DFT results

[DFT (r2SCAN)] beta-silicon nitride, iridium at an interstitial site, spin magnetic moments of 1 and 0 μB in charge states -2 and -3, respectively, metastable in charge state -2 (remark: one charge is never the lowest (negative U); the carrier changes its orbital on the way; from an extrapolated curve; such barriers missed their lab check, and real ones can be far lower): classical hole-capture energy barrier from the crossing of the configuration-coordinate curves, initial charge -3 = 1.49 eV
[DD-r²SCAN] monoclinic hafnium oxide, arsenic-on-hafnium substitution, μ_tot(q = -4) = 1 μB, μ_tot(q = -5) = 0 μB (remark: it has rearranged away from the named sites; one charge is never the lowest (negative U); such barriers missed their lab check, and real ones can be far lower): electron capture barrier Eb (classical, CCD, initial charge state q = -4) = 0.10 eV, Marcus barrier for electron capture in charge state -4 = 0.10 eV
[DD-r²SCAN] GaN (gallium nitride), fluorine at an interstitial site, μ_tot(q = +1) = 0 μB, μ_tot(q = 0) = 1 μB (remark: one charge is never the lowest (negative U); one vibration describes it poorly; such barriers missed their lab check, and real ones can be far lower): classical hole-capture energy barrier from the crossing of the configuration-coordinate curves, initial charge 0 = 0.31 eV
[DFT (r2SCAN)] Si (silicon), nickel substitutional, μ_tot(q = -1) = 1 μB, μ_tot(q = -2) = 2 μB (remark: the spin is unsure; one charge would lose its carrier to a band; such barriers missed their lab check, and real ones can be far lower): electron capture barrier Eb (classical, CCD, initial charge state q = -1) = 0.09 eV, Marcus barrier for electron capture in charge state -1 = 0.09 eV, Marcus hole-capture barrier, q = -2 = 1.50 eV